Computed values

Compound & Symmetry & Method & Quadrupole splitting of ¹¹⁹Sn [mm/s] \\
\hline
Be$_{2}$SnF$_{6}$ & Cmmm & r2SCAN+rVV10 & 4.03 \\
KSn(SO$_{4}$)F & P$\bar{1}$ & r2SCAN+rVV10 & 1.94 \\
Na4SnO3 & Cc & r2SCAN+rVV10 & 1.42 \\
Sn$_{3}$IrBO$_{3}$ & R3 & r2SCAN+rVV10 & 4.91 \\
Sn$_{3}$IrPO$_{4}$ & R3 & r2SCAN+rVV10 & 5.44 \\